Calculated properties

HSE (33% exact exchange) with PBEsol spin-orbit shift run on CdTe (As doping 10^19.2/cm³, Cl doping 10^19/cm³, growth temp. 1000°C, anion share 0.3) finished: acceptor level = 0.0821 eV
VASP (PBEsol with hybrid band edges) run on GaN doped to 10^17.7 cm⁻³ with magnesium and grown at 1400 °C with the anion chemical potential a fraction 1 of the way from the anion-poor to the anion-rich limit finished: acceptor level = 0.529 eV
VASP (PBEsol with hybrid band edges) run on ZnO grown in a hydrogen ambient (10^0 bar, 1300 °C, anion share 0.9) with Li at a doping level of 10^19.3 cm⁻³ and given a post-growth anneal at 750 °C (remark: hydrogen from H2 or its compound with the anion, whichever gives it the lower chemical potential) finished: acceptor level = 0.400 eV
HSE (33% exact exchange) run on SnS, doped with 10^20.02 cm⁻³ Na, grown at 600 °C with anion share 0.9 finished: acceptor level = 0.00140 eV